Calculated properties

When Sr6Te3SeS2 in C2/m is calculated with r²SCAN+rVV10, the bulk over shear modulus is 1.54, the longitudinal sound speed is 4.23 km/s, the transverse sound speed is 2.49 km/s, the mean sound speed is 2.76 km/s, the Debye temperature is 258 K and the minimum lattice thermal conductivity is 0.50 W/(m K). We ran DFT (r2SCAN) on Hf3Cu2In3 in P-62m (remark: metallic, and in good metals electrons carry most of the heat) and found that its bulk over shear modulus is 2.06, its longitudinal sound speed is 4.19 km/s, its transverse sound speed is 2.28 km/s, its mean sound speed is 2.54 km/s, its Debye temperature is 283 K and its minimum lattice thermal conductivity is 0.68 W/(m K). When Sc3ZrNi2 intermetallic in Pmc2_1, #26 is calculated with DFT (r2SCAN) (remark: metallic, and in good metals electrons carry most of the heat), the bulk over shear modulus is 3.06, the longitudinal sound speed is 5.04 km/s, the transverse sound speed is 2.40 km/s, the mean sound speed is 2.70 km/s, the Debye temperature is 303 K and the minimum lattice thermal conductivity is 0.78 W/(m K). We ran DFT (r2SCAN) on Nb2RhZn in Pmmm (remark: metallic, and in good metals electrons carry most of the heat) and found that its bulk over shear modulus is 2.72, its longitudinal sound speed is 5.52 km/s, its transverse sound speed is 2.74 km/s, its mean sound speed is 3.08 km/s, its Debye temperature is 366 K and its minimum lattice thermal conductivity is 0.98 W/(m K). We ran DFT (r2SCAN) on Y2Ir4CuP3 (yttrium iridium copper phosphide) in P-4m2, #115 (remark: metallic, and in good metals electrons carry most of the heat) and found that its bulk over shear modulus is 2.81, its longitudinal sound speed is 5.10 km/s, its transverse sound speed is 2.51 km/s, its mean sound speed is 2.81 km/s, its Debye temperature is 332 K and its minimum lattice thermal conductivity is 0.89 W/(m K). We ran r²SCAN+U on La4MgTi3O12 (lanthanum magnesium titanium oxide) in P-1, #2 and found that its bulk over shear modulus is 2.04, its longitudinal sound speed is 6.61 km/s, its transverse sound speed is 3.60 km/s, its mean sound speed is 4.02 km/s, its Debye temperature is 516 K and its minimum lattice thermal conductivity is 1.4 W/(m K). When Mg3Ni6Si2 (magnesium nickel silicide) in Im-3m, #229 is calculated with DFT (r2SCAN) (remark: metallic, and in good metals electrons carry most of the heat), the bulk over shear modulus is 1.49, the longitudinal sound speed is 6.23 km/s, the transverse sound speed is 3.71 km/s, the mean sound speed is 4.10 km/s, the Debye temperature is 515 K and the minimum lattice thermal conductivity is 1.4 W/(m K). When Hf2WAu intermetallic in P4/mmm, #123 is calculated with DFT (r2SCAN) (remark: metallic, and in good metals electrons carry most of the heat), the bulk over shear modulus is 2.93, the longitudinal sound speed is 3.85 km/s, the transverse sound speed is 1.86 km/s, the mean sound speed is 2.09 km/s, the Debye temperature is 234 K and the minimum lattice thermal conductivity is 0.60 W/(m K). When Y2ScAlN (yttrium scandium aluminum nitride) in P4/mmm, #123 is calculated with DFT (r2SCAN) (remark: metallic, and in good metals electrons carry most of the heat), the bulk over shear modulus is 1.33, the longitudinal sound speed is 6.76 km/s, the transverse sound speed is 4.15 km/s, the mean sound speed is 4.58 km/s, the Debye temperature is 501 K and the minimum lattice thermal conductivity is 1.1 W/(m K). We ran DFT (r2SCAN) on Sc2CoB6 (scandium cobalt boride) in Pbam, #55 (remark: metallic, and in good metals electrons carry most of the heat) and found that its bulk over shear modulus is 1.09, its longitudinal sound speed is 10.3 km/s, its transverse sound speed is 6.60 km/s, its mean sound speed is 7.24 km/s, its Debye temperature is 1034 K and its minimum lattice thermal conductivity is 3.0 W/(m K). When V3O5F3 in Cc, #9 is calculated with r²SCAN+U, the bulk over shear modulus is 1.59, the longitudinal sound speed is 5.22 km/s, the transverse sound speed is 3.06 km/s, the mean sound speed is 3.39 km/s, the Debye temperature is 449 K and the minimum lattice thermal conductivity is 1.2 W/(m K). When LaAu2Ga2 intermetallic in I4/mmm, #139 is calculated with DFT (r2SCAN) (remark: metallic, and in good metals electrons carry most of the heat), the bulk over shear modulus is 3.45, the longitudinal sound speed is 3.62 km/s, the transverse sound speed is 1.66 km/s, the mean sound speed is 1.87 km/s, the Debye temperature is 201 K and the minimum lattice thermal conductivity is 0.51 W/(m K).